Simulation summary

formula; system; theory; remark; result
bare, unpassivated (110) RuAl; "surface Ru atom (bonded to 6 Al and 4 Ru, and to S of the adsorbate; 0.1 Å above the adsorbate-free surface's top heavy atom; one of 2 alike) beside reacted COS (split into CO (on Ru) and S (on Al and Ru)), adsorbate coverage of 1.00 per nm²"; r2SCAN on r2SCAN+rVV10 geometries; other products may be lower; "Ru Bader charge (ground state) -1.37 e; Q_Bader of Ru (final state, incl. core-hole charge) -1.31 e"
clean (0001) surface of ruthenium; "Ru atom (in C10H9Ru; bonded to 10 C) of the adsorbed product of the step RuCp2 → C10H9Ru* + H* (RuCp2 dissociates at a C-H bond of a ring), adsorbate coverage of 0.99 per nm²"; r2SCAN on r2SCAN+rVV10 geometries; the product may have lower forms; "Ru Bader charge (ground state) 0.65 e; Q_Bader of Ru (final state, incl. core-hole charge) 0.38 e; gain in QTAIM electron population of the adsorbate due to the core hole (exaggerates the charge transfer) 0.71"
substitutional Ru on the W site in amorphous W39Si23N38; sample mean, one value per site; r2SCAN; a learned potential made the glass; "Bader charge on the Ru atom -0.17 e; volume assigned to ruthenium by Bader partitioning of the charge density 16.7 Å^3; Ru magnetic moment 0.0 Bohr magnetons; separation of the ruthenium atom from its closest neighbor 2.06 angstrom"
single interstitial Ru atom in a-GeSe2; charge +3 e, most stable site in each amorphous cell, cell-averaged; r2SCAN; "a learned potential made the glass; the guest binds to a flaw of the glass in some cells; charge or spin leaves the guest in some cells"; "Bader charge on the Ru atom 0.45 e; spin moment of the whole cell (N↑ − N↓) 1 Bohr magnetons"